Relaxed structures from a DFT study of Ni on In's site at the In core of the Lomer edge dislocation in InP (F-43m)

They can include metastable forms and reference structures, such as a clean host or a free molecule. Learned potentials proposed many of the starting structures, and made any amorphous part.

The defect in the dipole's cell (In279NiP280, net moment 1 μB), relaxed in r2SCAN:
560
Lattice="20.6708 -20.9767 -2.0937 20.6722 20.9767 2.0832 0 0 16.707" pbc="T T T"
In 20.7 -18.755 -0.006
P 22.859 -17.252 -0.007
P 18.733 -17.192 -0.006
In 21.262 -12.771 -0.01
In 25.406 -12.824 -0.012
In 17.195 -12.638 -0.017
In 13.137 -12.465 -0.008
P 27.549 -11.355 -0.006
P 23.354 -11.274 -0.01
P 19.274 -11.198 -0.011
P 11.026 -11.111 -0.009
P 15.215 -11.079 -0.026
In 8.932 -6.957 -0.001
In 13.085 -6.917 -0.012
In 17.175 -6.824 -0.009
In 21.198 -6.746 -0.005
In 25.356 -6.736 -0.005
In 29.586 -6.657 -0.005
In 33.797 -6.655 -0.006
P 10.988 -5.551 0.024
P 6.971 -5.403 -0.03
P 15.088 -5.417 -0.01
P 19.114 -5.228 -0.006
P 23.227 -5.226 -0.006
P 27.411 -5.178 -0.006
P 35.971 -5.175 -0.01
P 31.69 -5.071 -0.007
In 12.443 -1.205 0.043
In 1.565 -0.759 0.002
In 5.715 -0.838 0.015
In 16.337 -0.835 0.009
In 20.477 -0.764 -0.002
In 24.684 -0.737 -0.005
In 28.953 -0.655 -0.009
In 34.434 -0.654 -0.01
In 38.702 -0.733 -0.012
In 9.715 -1.098 0.108
P 20.229 -20.199 2.082
In 23.121 -15.78 2.085
In 19.003 -15.727 2.082
P 25.283 -14.322 2.091
P 21.112 -14.238 2.085
P 17.108 -14.067 2.078
In 19.291 -9.754 2.081
In 23.372 -9.774 2.086
In 27.547 -9.804 2.085
In 11.025 -9.71 2.077
In 15.215 -9.699 2.076
P 8.915 -8.352 2.08
P 13.115 -8.323 2.073
P 25.448 -8.26 2.084
P 17.26 -8.247 2.08
P 21.314 -8.229 2.083
P 29.614 -8.217 2.083
In 11.018 -4.126 2.101
In 7.047 -4.006 2.078
In 14.994 -4.014 2.091
In 18.905 -3.768 2.087
In 23.016 -3.741 2.083
In 27.264 -3.663 2.083
In 36.116 -3.66 2.079
In 31.691 -3.515 2.081
P 9.07 -2.58 2.07
P 12.971 -2.586 2.111
P 5.245 -2.278 2.088
P 16.793 -2.276 2.09
P 20.878 -2.219 2.085
P 25.04 -2.208 2.083
P 38.341 -2.204 2.077
P 29.357 -2.114 2.08
P 34.023 -2.113 2.079
In 8.512 2.049 2.113
In 13.542 2.031 2.1
In 4.209 2.194 2.091
In 17.836 2.195 2.089
In 22.01 2.214 2.084
In 26.091 2.249 2.081
In 37.297 2.252 2.077
In 29.916 2.746 2.08
In 33.471 2.746 2.075
P 11.025 3.217 2.097
P 6.459 3.618 2.096
P 15.587 3.621 2.091
P 19.858 3.727 2.086
P 23.978 3.773 2.08
P 27.809 4.064 2.08
P 35.578 4.066 2.074
P 31.693 4.463 2.078
In 8.942 8.016 2.091
In 13.102 8.021 2.092
In 17.319 8.175 2.084
In 21.458 8.219 2.073
In 25.499 8.313 2.077
In 29.584 8.513 2.073
P 11.021 9.604 2.089
P 15.167 9.629 2.087
P 19.371 9.72 2.078
P 23.448 9.792 2.061
P 27.479 9.859 2.076
In 17.355 14.246 2.084
In 21.513 14.235 2.081
In 25.547 14.167 2.057
P 23.597 15.749 2.08
P 19.485 15.755 2.082
P 6.931 -5.451 4.141
In 9.659 -1.19 4.132
P 25.455 12.733 4.142
In 20.704 -18.757 4.171
P 22.867 -17.258 4.174
P 18.738 -17.193 4.172
In 21.262 -12.766 4.177
In 25.409 -12.825 4.191
In 17.2 -12.641 4.173
In 13.137 -12.463 4.168
P 27.55 -11.355 4.178
P 23.357 -11.274 4.183
P 19.274 -11.194 4.177
P 11.026 -11.11 4.164
P 15.221 -11.085 4.177
In 8.941 -6.943 4.161
In 13.098 -6.93 4.168
In 17.188 -6.833 4.176
In 21.204 -6.748 4.172
In 25.36 -6.737 4.172
In 29.587 -6.657 4.171
In 33.794 -6.655 4.17
P 11.014 -5.564 4.156
P 15.103 -5.432 4.178
P 19.123 -5.232 4.175
P 23.232 -5.227 4.172
P 27.413 -5.178 4.172
P 35.967 -5.176 4.167
P 31.689 -5.071 4.17
In 12.396 -1.2 4.182
In 1.558 -0.759 4.174
In 5.712 -0.836 4.169
In 16.33 -0.837 4.175
In 20.477 -0.763 4.172
In 24.685 -0.737 4.172
In 28.953 -0.655 4.169
In 34.431 -0.654 4.168
In 38.696 -0.732 4.165
P 7.928 0.624 4.184
P 14.114 0.626 4.181
P 3.75 0.744 4.175
P 18.291 0.747 4.175
P 22.48 0.771 4.172
P 26.687 0.835 4.17
P 36.696 0.84 4.167
P 30.575 1.37 4.169
P 32.809 1.369 4.164
In 11.024 4.822 4.181
In 6.663 5.108 4.192
In 15.389 5.116 4.181
In 19.595 5.204 4.173
In 23.701 5.232 4.169
In 27.696 5.495 4.167
In 35.695 5.495 4.164
In 31.695 5.814 4.165
P 8.922 6.446 4.184
P 13.125 6.449 4.181
P 17.437 6.669 4.177
P 21.607 6.745 4.167
P 25.595 6.886 4.166
P 29.589 7.128 4.163
P 33.802 7.126 4.164
In 11.02 11.171 4.179
In 15.165 11.18 4.177
In 19.345 11.218 4.171
In 23.424 11.227 4.157
In 27.484 11.26 4.162
P 17.264 12.723 4.173
P 13.095 12.763 4.176
P 21.404 12.755 4.167
In 19.692 17.24 4.171
In 23.801 17.211 4.169
P 21.832 18.762 4.17
P 8.917 -8.369 6.229
In 10.999 -4.158 6.231
In 7.014 -4.042 6.226
P 9.041 -2.613 6.183
P 5.237 -2.284 6.242
P 27.477 9.86 6.247
In 25.516 14.134 6.243
P 20.243 -20.204 6.26
In 23.137 -15.789 6.266
In 19.011 -15.733 6.262
P 25.315 -14.354 6.283
P 21.125 -14.247 6.264
P 17.115 -14.075 6.262
In 23.363 -9.76 6.266
In 27.547 -9.797 6.264
In 11.03 -9.716 6.253
In 15.199 -9.683 6.269
In 19.28 -9.745 6.267
P 13.099 -8.302 6.277
P 25.445 -8.255 6.264
P 17.248 -8.237 6.276
P 21.303 -8.219 6.267
P 29.614 -8.213 6.261
In 14.973 -4.009 6.261
In 18.89 -3.765 6.26
In 23.008 -3.739 6.26
In 27.261 -3.662 6.26
In 36.117 -3.659 6.256
In 31.691 -3.514 6.258
P 12.937 -2.591 6.262
P 16.775 -2.274 6.264
P 20.867 -2.218 6.261
P 25.034 -2.208 6.261
P 38.342 -2.204 6.254
P 29.355 -2.114 6.257
P 34.024 -2.113 6.257
In 8.523 2.019 6.266
In 13.53 2.024 6.261
In 4.214 2.183 6.264
In 17.83 2.194 6.261
In 22.006 2.214 6.261
In 26.089 2.25 6.258
In 37.3 2.252 6.256
In 29.916 2.747 6.257
In 33.471 2.747 6.252
P 11.021 3.212 6.27
P 6.474 3.595 6.287
P 15.577 3.614 6.27
P 19.853 3.726 6.263
P 23.974 3.773 6.259
P 27.808 4.065 6.256
P 35.579 4.066 6.254
P 31.694 4.464 6.253
In 8.943 8.015 6.273
In 13.1 8.02 6.269
In 17.317 8.176 6.268
In 21.455 8.217 6.259
In 25.498 8.315 6.254
In 29.584 8.516 6.252
P 11.021 9.605 6.27
P 15.164 9.628 6.267
P 19.368 9.719 6.263
P 23.442 9.788 6.255
In 17.349 14.243 6.262
In 21.502 14.232 6.256
P 23.585 15.742 6.25
P 19.476 15.753 6.259
In 9.704 -1.126 8.093
In 20.722 -18.76 8.347
P 18.751 -17.2 8.349
In 13.131 -12.462 8.349
P 11.02 -11.107 8.346
In 8.931 -6.963 8.294
In 29.585 -6.653 8.349
In 33.8 -6.651 8.349
P 10.958 -5.519 8.342
P 6.972 -5.411 8.338
P 27.406 -5.176 8.35
P 35.978 -5.173 8.346
P 31.691 -5.07 8.347
In 5.695 -0.86 8.327
In 1.572 -0.764 8.348
In 16.306 -0.829 8.344
In 20.46 -0.763 8.348
In 24.675 -0.736 8.348
In 28.949 -0.655 8.346
In 34.438 -0.654 8.346
In 38.709 -0.734 8.342
P 26.681 0.833 8.346
P 36.706 0.836 8.345
P 30.576 1.367 8.344
P 32.811 1.367 8.34
In 23.702 5.235 8.347
In 27.695 5.495 8.345
In 35.694 5.496 8.342
In 31.696 5.814 8.341
P 21.603 6.741 8.35
P 25.596 6.889 8.345
P 29.589 7.127 8.34
P 33.8 7.129 8.342
In 23.43 11.233 8.348
In 27.481 11.255 8.335
P 25.461 12.739 8.349
P 21.41 12.762 8.35
In 19.693 17.24 8.346
In 23.797 17.208 8.334
P 21.83 18.762 8.344
P 22.895 -17.273 8.352
In 21.263 -12.768 8.351
In 25.406 -12.814 8.354
In 17.195 -12.64 8.351
P 27.552 -11.353 8.352
P 23.353 -11.269 8.352
P 19.273 -11.199 8.351
P 15.215 -11.085 8.358
In 13.052 -6.887 8.365
In 17.148 -6.806 8.363
In 21.18 -6.734 8.354
In 25.348 -6.73 8.351
P 15.058 -5.396 8.372
P 19.091 -5.216 8.358
P 23.213 -5.221 8.352
In 12.436 -1.261 8.367
P 7.921 0.578 8.383
P 14.079 0.625 8.361
P 3.76 0.74 8.355
P 18.272 0.746 8.352
P 22.467 0.767 8.35
In 11.023 4.822 8.351
In 6.697 5.055 8.402
In 15.383 5.109 8.359
In 19.591 5.201 8.353
P 8.926 6.44 8.366
P 13.124 6.447 8.359
P 17.431 6.663 8.357
In 11.022 11.176 8.355
In 15.167 11.183 8.355
In 19.351 11.225 8.351
P 17.268 12.727 8.353
P 13.098 12.766 8.354
In 10.556 -4.005 10.322
In 7.506 -3.877 10.292
P 20.282 -20.215 10.431
In 23.136 -15.787 10.435
In 19.012 -15.734 10.436
P 25.304 -14.338 10.436
P 21.124 -14.248 10.437
P 17.114 -14.079 10.436
In 23.36 -9.758 10.438
In 27.546 -9.795 10.438
In 11.007 -9.706 10.431
In 15.185 -9.675 10.444
In 19.278 -9.748 10.437
P 8.917 -8.324 10.42
P 13.079 -8.295 10.447
P 25.442 -8.254 10.438
P 17.243 -8.244 10.438
P 21.298 -8.22 10.438
P 29.615 -8.212 10.437
In 18.802 -3.749 10.441
In 22.969 -3.732 10.438
In 27.247 -3.658 10.437
In 36.148 -3.655 10.433
In 31.696 -3.512 10.435
P 5.506 -2.334 10.405
P 16.644 -2.272 10.445
P 20.803 -2.222 10.44
P 25.007 -2.21 10.437
P 38.395 -2.21 10.431
P 29.347 -2.115 10.434
P 34.043 -2.116 10.434
In 13.509 2.032 10.445
In 4.248 2.169 10.448
In 17.819 2.193 10.439
In 22.001 2.214 10.437
In 26.087 2.249 10.434
In 37.308 2.252 10.431
In 29.918 2.745 10.433
In 33.473 2.745 10.428
P 11.04 3.215 10.449
P 19.845 3.721 10.441
P 23.971 3.771 10.434
P 27.808 4.061 10.432
P 35.583 4.062 10.429
P 31.696 4.461 10.429
In 8.95 8.021 10.449
In 13.101 8.023 10.444
In 17.32 8.179 10.442
In 21.458 8.219 10.439
In 25.504 8.319 10.434
In 29.583 8.513 10.428
P 11.024 9.61 10.445
P 15.167 9.63 10.443
P 19.372 9.721 10.439
P 23.447 9.79 10.441
P 27.483 9.866 10.429
In 21.525 14.243 10.437
In 25.55 14.168 10.44
In 17.363 14.25 10.441
P 19.497 15.761 10.44
P 23.613 15.758 10.431
In 14.804 -3.977 10.453
P 12.662 -2.634 10.475
In 8.633 1.907 10.486
P 6.554 3.504 10.496
P 15.566 3.605 10.45
P 7.064 -5.31 12.446
Ni 9.02 -3.588 12.377
In 20.72 -18.764 12.52
P 22.892 -17.276 12.515
P 18.75 -17.203 12.521
In 21.262 -12.768 12.523
In 25.405 -12.814 12.522
In 17.196 -12.642 12.522
In 13.128 -12.464 12.52
P 27.551 -11.352 12.525
P 23.351 -11.269 12.523
P 19.272 -11.199 12.523
P 11.018 -11.108 12.518
P 15.214 -11.09 12.522
In 13.004 -6.834 12.495
In 17.149 -6.817 12.519
In 21.177 -6.735 12.523
In 25.347 -6.73 12.524
In 29.585 -6.653 12.525
In 33.804 -6.651 12.524
P 10.885 -5.431 12.484
P 15.055 -5.405 12.519
P 19.085 -5.218 12.522
P 23.21 -5.222 12.523
P 27.405 -5.176 12.524
P 35.985 -5.174 12.52
P 31.694 -5.071 12.524
In 5.813 -0.911 12.513
In 1.623 -0.768 12.525
In 16.228 -0.826 12.535
In 20.429 -0.761 12.527
In 24.664 -0.736 12.525
In 28.945 -0.655 12.521
In 34.445 -0.654 12.52
In 38.73 -0.733 12.517
P 13.929 0.586 12.538
P 3.859 0.697 12.522
P 18.217 0.734 12.527
P 22.446 0.763 12.524
P 26.673 0.831 12.521
P 36.721 0.833 12.518
P 30.577 1.366 12.521
P 32.813 1.365 12.516
In 11.029 4.826 12.542
In 6.685 5.086 12.535
In 15.386 5.116 12.531
In 19.592 5.2 12.527
In 23.703 5.233 12.522
In 27.696 5.492 12.52
In 35.694 5.493 12.517
In 31.694 5.809 12.518
P 8.93 6.446 12.536
P 13.126 6.451 12.533
P 17.435 6.666 12.529
P 21.604 6.738 12.524
P 25.598 6.886 12.52
P 29.589 7.124 12.516
P 33.799 7.123 12.517
In 11.023 11.179 12.533
In 15.171 11.185 12.531
In 19.358 11.226 12.526
In 23.445 11.244 12.529
In 27.503 11.267 12.515
P 17.275 12.727 12.528
P 13.101 12.767 12.53
P 21.42 12.764 12.523
P 25.483 12.754 12.529
In 19.769 17.249 12.524
In 23.969 17.219 12.503
P 21.956 18.745 12.521
In 8.932 -6.99 12.553
In 12.248 -1.296 12.584
P 8.219 0.296 12.586
P 9.575 -1.477 12.714
P 20.235 -20.199 14.612
In 23.134 -15.791 14.603
In 19.011 -15.736 14.609
P 25.303 -14.343 14.599
P 21.122 -14.249 14.608
P 17.114 -14.08 14.607
In 23.361 -9.761 14.612
In 27.545 -9.798 14.613
In 11.03 -9.718 14.61
In 15.179 -9.664 14.594
In 19.276 -9.747 14.608
P 8.916 -8.369 14.633
P 13.076 -8.272 14.575
P 25.443 -8.256 14.612
P 17.243 -8.24 14.606
P 21.299 -8.221 14.609
P 29.614 -8.214 14.613
In 7.043 -3.986 14.593
In 14.974 -4.001 14.608
In 18.879 -3.761 14.615
In 23 -3.737 14.613
In 27.257 -3.661 14.613
In 36.126 -3.657 14.609
In 31.693 -3.513 14.611
P 12.922 -2.573 14.649
P 9.123 -2.461 14.612
P 5.255 -2.264 14.624
P 16.762 -2.259 14.613
P 20.855 -2.215 14.612
P 25.028 -2.208 14.612
P 38.355 -2.203 14.605
P 29.353 -2.114 14.609
P 34.03 -2.113 14.609
In 8.606 1.962 14.627
In 13.516 2.033 14.635
In 4.244 2.164 14.611
In 17.822 2.191 14.619
In 22.003 2.212 14.613
In 26.088 2.248 14.61
In 37.307 2.25 14.606
In 29.918 2.744 14.609
In 33.473 2.744 14.604
P 11.041 3.222 14.634
P 6.526 3.538 14.589
P 15.572 3.608 14.612
P 19.847 3.719 14.612
P 23.973 3.77 14.609
P 27.809 4.061 14.608
P 35.583 4.06 14.604
P 31.695 4.46 14.606
In 8.948 8.021 14.623
In 13.102 8.023 14.622
In 17.321 8.179 14.617
In 21.458 8.217 14.611
In 25.507 8.317 14.606
In 29.584 8.509 14.606
P 11.024 9.609 14.62
P 15.168 9.63 14.618
P 19.374 9.721 14.613
P 23.449 9.786 14.608
P 27.486 9.865 14.601
In 21.547 14.249 14.604
In 25.604 14.227 14.583
In 17.374 14.252 14.613
P 19.513 15.761 14.609
P 23.638 15.778 14.597
In 11.03 -4.17 14.662
P 7.923 0.639 16.728
P 14.13 0.641 16.714
P 3.757 0.745 16.709
P 18.295 0.75 16.706
P 22.48 0.771 16.702
P 26.687 0.835 16.699
P 36.701 0.838 16.695
P 30.577 1.368 16.699
P 32.81 1.368 16.694
In 11.026 4.829 16.726
In 6.683 5.073 16.687
In 15.386 5.109 16.705
In 19.592 5.198 16.701
In 23.704 5.232 16.697
In 27.696 5.491 16.697
In 35.693 5.494 16.691
In 31.695 5.81 16.695
P 8.924 6.443 16.707
P 13.127 6.45 16.709
P 17.434 6.663 16.702
P 21.604 6.736 16.696
P 25.598 6.887 16.694
P 29.589 7.123 16.694
P 33.799 7.126 16.692
In 11.023 11.176 16.709
In 15.172 11.184 16.706
In 19.36 11.227 16.698
In 23.45 11.254 16.682
In 27.483 11.251 16.695
P 17.275 12.728 16.701
P 13.101 12.766 16.706
P 21.422 12.769 16.692
P 25.489 12.77 16.66
In 19.709 17.243 16.701
In 23.814 17.213 16.705
P 21.851 18.768 16.7
